DFT results

r2SCAN with half a core hole run on low-density amorphous InGaZnO4 (5.53 g/cm³), O atom (of those within 4 Å) whose 1s level changes most at an O vacancy (charge 0) (remark: such values missed their lab check; a learned potential made the glass; some sites may ionize in a larger cell; some sites include a lasting rearrangement of the glass) finished: O K-edge XAS centroid (528–548 eV, 1 eV broadening, calibrated to the measured ZnO peak), averaged over the 5 sites bonded to 2 Ga and 1 Zn = 539.15 eV, O K-edge XAS centroid (528–548 eV, 1 eV broadening, calibrated to the measured ZnO peak), averaged over the 5 sites bonded to 2 In and 1 Ga = 538.52 eV, O K-edge XAS centroid (528–548 eV, 1 eV broadening, calibrated to the measured ZnO peak), averaged over the 4 sites bonded to 1 In and 2 Ga = 539.05 eV, O K-edge NEXAFS centroid position (528 to 548 eV, broadened by 1 eV, energy axis calibrated on the experimental ZnO peak, mean of the 7 absorbing sites with a first coordination shell of 1 In, 1 Ga and 1 Zn) = 538.81 eV, O K-edge onset shift relative to the same atom without the defect, averaged over 32 sites = -0.38 eV, O K-edge absorption onset shift relative to the same atom without the defect, minimum over 32 sites = -1.44 eV
LAK with a full core hole on r2SCAN geometries run on amorphous In-Zn oxide (In:Zn = 2:1), random O atom, defect-free (remark: such values missed their lab check; a learned potential made the glass) finished: highest of 64 site-resolved oxygen K-edge absorption centroids (taken from 528 to 548 eV, spectra broadened by 1 eV and calibrated to the experimental ZnO peak) = 538.92 eV, 1-standard-deviation spread in the center of gravity of the O K-edge absorption spectrum over 64 sites = 0.21 eV, O K-edge XAS centroid (528–548 eV, 1 eV broadening, calibrated to the measured ZnO peak), averaged over the 4 sites bonded to 2 In and 1 Zn = 538.43 eV, O K-edge XAS centroid (528–548 eV, 1 eV broadening, calibrated to the measured ZnO peak), averaged over the 9 sites bonded to 2 In and 2 Zn = 538.40 eV, 10-site mean of the normalised first moment M1/M0 of the O K-edge XAS for absorbers bonded to 3 In (528–548 eV integration window, 1 eV broadening, calibrated against the measured ZnO peak) = 538.22 eV, O K-edge XAS centroid (528–548 eV, 1 eV broadening, calibrated to the measured ZnO peak), averaged over the 26 sites bonded to 3 In and 1 Zn = 538.23 eV
r2SCAN with a full core hole run on a-In–Ga–Zn–O with cation ratio In:Ga:Zn = 1:3:2, hydroxyl's O at interstitial H (charge +1) (remark: such values missed their lab check; a learned potential made the glass; some sites include a lasting rearrangement of the glass) finished: O K-edge absorption centroid (528–548 eV, 1 eV broadening, calibrated to the measured ZnO peak, minimum over 35 sites) = 538.88 eV, highest of 35 site-resolved oxygen K-edge absorption centroids (taken from 528 to 548 eV, spectra broadened by 1 eV and calibrated to the experimental ZnO peak) = 540.04 eV, 1-standard-deviation spread in the center of gravity of the O K-edge absorption spectrum over 35 sites = 0.28 eV, 3-site mean of the normalised first moment M1/M0 of the O K-edge XAS for absorbers bonded to 2 Ga (528–548 eV integration window, 1 eV broadening, calibrated against the measured ZnO peak) = 539.60 eV, O K-edge XAS centroid (528–548 eV, 1 eV broadening, calibrated to the measured ZnO peak), averaged over the 5 sites bonded to 1 Ga and 1 Zn = 539.42 eV, O K-edge XAS centroid (528–548 eV, 1 eV broadening, calibrated to the measured ZnO peak), averaged over the 3 sites bonded to 1 Ga and 2 Zn = 539.71 eV